Task: estimate the HSE06 result for N substituting for Si near the interface between SiO₂ and Si(001) (1.5 Å into the Si from interface 2, at a site bonded to 2 O + 2 Si) (remark: one site in one model; one charge is only metastable; includes a wider rearrangement of the stack; its rebonding leaves an atom further out short of a bond; this method missed its lab check).
Answer: ε(+1/0) − E_VBM, Si -0.07 eV, depth of the (+1/0) transition level below the Si conduction band edge 1.20 eV, trap energy ET − EV for the +1/0 transition, with respect to the a-SiO₂ valence band 3.78 eV and depth of the (+1/0) defect level below the conduction band edge of amorphous SiO₂ 3.69 eV